| Formula | Space group | Theory | Result |
|---|---|---|---|
| Fe2CoInN | P4/mmm | r2SCAN meta-GGA | bulk modulus 185 GPa |
| La2RuZn3 | R-3m | r2SCAN meta-GGA | electrons per atom (filled shells, La 5d) 2.7; band centre from the Fermi level (filled shells, La 5d) -2.07 eV; electrons per atom (filled shells, La 4f) 0.2; band centre from the Fermi level (filled shells, La 4f) -1.29 eV; electrons per atom (filled shells, Ru 4d) 7.6; band centre from the Fermi level (filled shells, Ru 4d) -1.82 eV |
| AgTe<sub>2</sub> | #58 | r2SCAN+rVV10 | states at Fermi level with spin-orbit coupling 0.47 per eV per atom |
| La<sub>2</sub>Mg<sub>4</sub>NiCu | #38 | r2SCAN meta-GGA | mean Bader basin volume (La) 27.5 Å³; mean Bader basin volume (Mg) 13.0 Å³; mean Bader basin volume (Ni) 38.5 Å³; mean Bader basin volume (Cu) 37.2 Å³ |
| LaHgSi | #63 | r2SCAN meta-GGA | width of hyperbolic range 0.00 eV; mean interband ε2 from 800 to 2500 nm 29 |
| Pd5InP | P4/mmm | r2SCAN meta-GGA | mean Bader basin volume (Pd) 16.3 Å³; mean Bader basin volume (In) 14.8 Å³; mean Bader basin volume (P) 12.5 Å³ |
| Li4NpS5 | I4/m | r2SCAN meta-GGA | net magnetic moment 0.00 μB per atom |
| Sc<sub>2</sub>RhPuO<sub>8</sub> | #65 | r2SCAN meta-GGA | volume 12.2 Å³ per atom |
| CaCu<sub>4</sub>Al | #65 | r2SCAN meta-GGA | states at the Fermi level per eV per atom of its element (Ca 3d) 0.49; states at the Fermi level per eV per atom of its element (Cu 3d) 0.12; states at the Fermi level per eV per atom of its element (Al 3p) 0.83 |
| NpMoO4 | Cmmm | r2SCAN+U | electrons per atom (filled shells, O 2p) 4.7; band centre from the valence band top (filled shells, O 2p) -4.18 eV |
| NH<sub>4</sub>VO<sub>2</sub>(SO<sub>4</sub>)·3H<sub>2</sub>O | #4 | r2SCAN+rVV10 | elastic constant (C11) 149 GPa; elastic constant (C12) 16.0 GPa; elastic constant (C13) 27.1 GPa; elastic constant (C22) 51.7 GPa; elastic constant (C23) 16.5 GPa; elastic constant (C33) 55.9 GPa |
| CuPuF<sub>6</sub> | #2 | r2SCAN meta-GGA | magnetisation 0.30 T |
| NaCu<sub>2</sub>PSe<sub>4</sub> | #121 | r2SCAN meta-GGA | distance to the next valence band 0.43 eV |
| TmPdSn | #62 | r2SCAN meta-GGA | mean Bader basin volume (Tm) 16.3 Å³; mean Bader basin volume (Pd) 23.4 Å³; mean Bader basin volume (Sn) 24.2 Å³ |
| SrCaBiI | R-3m | r2SCAN+rVV10 | mean Bader basin volume (Sr) 22.1 Å³; mean Bader basin volume (Ca) 17.1 Å³; mean Bader basin volume (Bi) 64.1 Å³; mean Bader basin volume (I) 56.3 Å³ |
| Mg3O(CO3)2 | I-42m | r2SCAN meta-GGA | nearest neighbours (C–O) 1.27 Å; nearest neighbours (Mg–O) 1.92 Å |